Calculated properties

F-for-O substitution in the W(110)/a-Al₂O₃/W(110) stack (excess O: 6.2 nm⁻²), distance to the outermost electrode plane 1.8 Å, interface 1, neighbours: 1 Al, 3 W, sheet density 8.8×10¹³ cm⁻² | HSE06 (remark: one site in one model; the defect moves or rebonds away from this site; unstable Bader basins) | electron transfer to the electrode from the defect (QTAIM/Bader), number of electrons 0.46 | qB(F), the net Bader charge -0.87 e
H interstitial in a TaN(001)/monoclinic HfO₂(001)/TaN(001) stack, separation of 1.8 Å from the electrode's top atomic plane facing interface 1, areal concentration 7.5×10¹³ cm⁻² | r2SCAN (remark: one site in one model) | electron transfer to the electrode from the defect (QTAIM/Bader), number of electrons -0.15 | d_min of the H atom (bond to Ta) 1.91 angstrom | qB(H), the net Bader charge -0.63 e
O vacancy in amorphous Al₂O₃ stack with TaN(001) electrodes and 4.8 extra O per nm², distance to the outermost electrode plane 2.0 Å, interface 2, neighbours: 1 Al, 1 Ta, sheet density 8.0×10¹³ cm⁻² | PBEsol (remark: one site in one model; only metastable here) | electron transfer to the electrode from the defect (QTAIM/Bader), number of electrons 0.64
Al_Hf substitutional defect in the Ti₃AlC(001)/m-HfO₂(001)/Ti₃AlC(001) heterostructure, 2.8 Å from the electrode's outermost atomic layer at interface 1, bonded to 6 O, 7.5×10¹³ cm⁻² | HSE06 (remark: one site in one model; run without spin) | electron transfer to the electrode from the defect (QTAIM/Bader), number of electrons -0.11 | qB(Al), the net Bader charge 2.57 e
Cl on O's site in a stack of orthorhombic Hf0.5Zr0.5O2 between W(001) electrodes with 6.0 more O per nm², distance to the outermost electrode plane 1.5 Å, interface 1, neighbours: 1 W, 2 Zr, sheet density 7.5×10¹³ cm⁻² | r2SCAN (remark: one site in one model; the defect moves or rebonds away from this site) | electron transfer to the electrode from the defect (QTAIM/Bader), number of electrons 0.44 | d_min of the Cl atom (bond to W) 2.44 angstrom | qB(Cl), the net Bader charge -0.72 e
C_O in the W(110)/m-HfO₂(010)/W(110) stack, distance to the outermost electrode plane 1.4 Å, interface 1, neighbours: 1 Hf, 2 W, sheet density 9.4×10¹³ cm⁻² | PBEsol (remark: one site in one model; the defect moves or rebonds away from this site) | electron transfer to the electrode from the defect (QTAIM/Bader), number of electrons -0.42 | qB(C), the net Bader charge -1.66 e
an O vacancy in a stack of amorphous SiO2 between Mo(110) electrodes with 1.8 more O per nm², 3.6 Å from the electrode's outer plane at interface 2, in the amorphous SiO2, at a site bonded to 2 Si, 8.9×10¹³ per cm² | LAK (remark: one site in one model) | electron transfer to the electrode from the defect (QTAIM/Bader), number of electrons -0.06
aluminum on zirconium's site in a stack of monoclinic ZrO₂(010) sandwiched between TiN(001) electrodes with 5.5 more oxygen atoms per nm², monoclinic ZrO₂ region, 3.4 Å away from the last atomic plane of the electrode at interface 1, bonded to 7×O, 9.2×10¹³ cm⁻² | LAK (remark: one site in one model; the defect moves or rebonds away from this site) | electron transfer to the electrode from the defect (QTAIM/Bader), number of electrons -0.38 | qB(Al), the net Bader charge 2.59 e
an O vacancy in a stack of amorphous Al2O3 between Mo(110) electrodes, 5.7 Å from the electrode's outer plane at interface 2, in the amorphous Al2O3, at a site bonded to 2 Al, 8.9×10¹³ per cm² | LAK (remark: one site in one model; unstable Bader basins) | electron transfer to the electrode from the defect (QTAIM/Bader), number of electrons 0.02
interstitial H in a stack of monoclinic HfO2(010) between Pt(111) electrodes, 1.7 Å from the electrode's outer plane at interface 1, 9.4×10¹³ per cm² | r2SCAN (remark: one site in one model) | electron transfer to the electrode from the defect (QTAIM/Bader), number of electrons -0.26 | d_min of the H atom (bond to Pt) 1.59 angstrom | qB(H), the net Bader charge -0.28 e
O vacancy in an Mo(110)/monoclinic HfO₂(010)/Mo(110) stack with 5.6 more O per nm², monoclinic HfO₂ region, 4.3 Å away from the last atomic plane of the electrode at interface 2, bonded to 4×Hf, 9.4×10¹³ cm⁻² | r2SCAN (remark: one site in one model; only metastable here; unstable Bader basins) | electron transfer to the electrode from the defect (QTAIM/Bader), number of electrons 0.03
interstitial H in a stack of orthorhombic Hf0.5Zr0.5O2 between TiN(111) electrodes, separation of 1.8 Å from the electrode's top atomic plane facing interface 2, areal concentration 6.3×10¹³ cm⁻² | r2SCAN (remark: one site in one model) | electron transfer to the electrode from the defect (QTAIM/Bader), number of electrons -0.16 | d_min of the H atom (bond to Ti) 1.79 angstrom | qB(H), the net Bader charge -0.66 e
H_O in the Ru(0001)/a-HfO₂/Ru(0001) stack, distance to the outermost electrode plane 1.0 Å, interface 1, neighbours: 3 Hf, 1 Ru, sheet density 10.5×10¹³ cm⁻² | PBEsol (remark: one site in one model; the defect moves or rebonds away from this site) | electron transfer to the electrode from the defect (QTAIM/Bader), number of electrons 0.62 | qB(H), the net Bader charge -0.32 e
interstitial O in a stack of amorphous Al2O3 between TiN(001) electrodes, 2.0 Å from the electrode's outer plane at interface 2, 8.6×10¹³ per cm² | r2SCAN (remark: one site in one model) | electron transfer to the electrode from the defect (QTAIM/Bader), number of electrons -1.23 | d_min of the O atom (bond to Al) 1.81 angstrom | qB(O), the net Bader charge -1.50 e
Cl substituting for O in a stack of amorphous HfO₂ sandwiched between TiN(001) electrodes, with 5.2 nm⁻² of excess O, distance to the outermost electrode plane 2.3 Å, interface 1, neighbours: 1 Hf, 1 Ti, sheet density 8.6×10¹³ cm⁻² | r2SCAN (remark: one site in one model) | electron transfer to the electrode from the defect (QTAIM/Bader), number of electrons 0.36 | d_min of the Cl atom (bond to Ti) 2.42 angstrom | qB(Cl), the net Bader charge -0.70 e
N-for-O substitution in the Ru(0001)/a-SiO₂/Ru(0001) stack (excess O: 1.1 nm⁻²), 2-fold Si-coordinated site in a-SiO₂, 4.4 Å from the electrode's outermost plane at interface 1, 10.5×10¹³ cm⁻² | r2SCAN (remark: one site in one model) | electron transfer to the electrode from the defect (QTAIM/Bader), number of electrons -0.41 | qB(N), the net Bader charge -2.14 e | d_min of the N atom (bond to Si) 1.65 angstrom